[derived from AMSET without the carriers' screening of phonons (r²SCAN's bands fitted to HSE06's, with spin-orbit coupling), and from the phonons' Boltzmann equation (r²SCAN)] rock-salt MgS in Fm-3m: maximum n-type thermoelectric figure of merit at 900 K (κL scaled from 300 K) = 0.158
[derived from AMSET without the carriers' screening of phonons (r²SCAN's bands fitted to HSE06's, with spin-orbit coupling), and from the phonons' Boltzmann equation (r²SCAN+rVV10)] tetragonal BiGa2S4 in P4/nnc: maximum n-type thermoelectric figure of merit at 900 K (κL scaled from 300 K) = 0.052
[derived from AMSET without the carriers' screening of phonons (r²SCAN's bands fitted to HSE06's, with spin-orbit coupling), and from the phonons' Boltzmann equation (r²SCAN)] triclinic Bi3W2AsO12 in P1: maximum n-type thermoelectric figure of merit at 900 K (κL scaled from 300 K) = 0.2
[derived from AMSET without the carriers' screening of phonons (r²SCAN's bands fitted to HSE06's, with spin-orbit coupling), and from the phonons' Boltzmann equation (r²SCAN)] InGaSnO5 in P2/m: maximum n-type thermoelectric figure of merit at 900 K (κL scaled from 300 K) = 0.0462
[derived from AMSET without the carriers' screening of phonons (r²SCAN's bands fitted to HSE06's, with spin-orbit coupling), and from the phonons' Boltzmann equation (r²SCAN)] rhombohedral Ga3O3(AsO4) in R3m: maximum n-type thermoelectric figure of merit at 900 K (κL scaled from 300 K) = 0.1192
[derived from AMSET without the carriers' screening of phonons (r²SCAN's bands fitted to HSE06's, with spin-orbit coupling), and from the phonons' Boltzmann equation (r²SCAN)] tetragonal ZnBeGe2N4 in I-4: maximum n-type thermoelectric figure of merit at 900 K (κL scaled from 300 K) = 0.0265
[derived from AMSET without the carriers' screening of phonons (r²SCAN's bands fitted to HSE06's, with spin-orbit coupling), and from the phonons' Boltzmann equation (r²SCAN)] ilmenite ZnSnO3: maximum n-type thermoelectric figure of merit at 900 K (κL scaled from 300 K) = 0.099
[derived from AMSET without the carriers' screening of phonons (r²SCAN's bands fitted to HSE06's, with spin-orbit coupling), and from the phonons' Boltzmann equation (r²SCAN)] tetragonal MgGeP2 in I-42d: maximum n-type thermoelectric figure of merit at 900 K (κL scaled from 300 K) = 0.355